DFT results

Formula, Case, Method, Remark, "Median permeation activation energy EP (5 cells, maximum along the most favorable pathway through the glass, measured from the free gas) [eV]", "Median diffusion barrier over 5 cells (highest point on the lowest-barrier path through the glass, relative to the lowest-energy site) [eV]"
low-density amorphous SiO2, one Ne atom, r²SCAN on r²SCAN+rVV10 geometries, "not checked against measurements; the glass is a bond-switching model; in some cells the barrier is only a lower bound for its path, or a lower path may be missing, or the top is approximate, as no saddle converged", -0.02, 0.03